First-principles data

Compound	Symmetry	Method	Remark	Magnetic moment [Bohr magnetons per atom]
LiSrLa$_{3}$MnO$_{8}$	Amm2	r2SCAN+U	-	0.00
LaCuAu$_{2}$Si	I4mm	r²SCAN	-	0.00
TlIn$_{3}$Te$_{6}$	Cm	r²SCAN	-	0.00
ZnGa$_{2}$GeN$_{4}$	I-4	r2SCAN+rVV10	-	0.00
SrCr2O4	Fd-3m	r2SCAN+U	-	0.86
BaIn$_{3}$S$_{5}$Cl	P1	r2SCAN+rVV10	-	0.00
Cs2CrCl4	Cmce	r2SCAN+U+rVV10	the magnetic order is undecided	0.57
IrTe$_{6}$Cl$_{3}$	R-3c	r2SCAN+rVV10	-	0.00